DFT results

- K5InI6 (space group C2/m): r2SCAN+rVV10 field gradient Vzz (In) -0.046 ×10²¹ V/m², field gradient's asymmetry (In) 0.42, quadrupole coupling size (In) 0.850 MHz, highest NQR line (In) 0.140 MHz
- Sc2Ni3Ru (space group R-3m): r²SCAN nearest neighbours (Ni–Ni) 2.42 Å, nearest neighbours (Ni–Ru) 2.51 Å, nearest neighbours (Sc–Ru) 2.85 Å
- ThSn2O6 (space group C2/m): r²SCAN hole mass (along b) 3.1 m_e, hole mass (at 16° from the normal to the bc plane) 5.2 m_e, hole mass (at 16° from c) 12 m_e
- C12H14Cl4N4O2Pt (space group P-1): r2SCAN+rVV10 elastic constant (C11) 64.8 GPa, elastic constant (C12) 15.8 GPa, elastic constant (C13) 18.5 GPa, elastic constant (C22) 17.6 GPa, elastic constant (C23) 13.5 GPa, elastic constant (C33) 28.2 GPa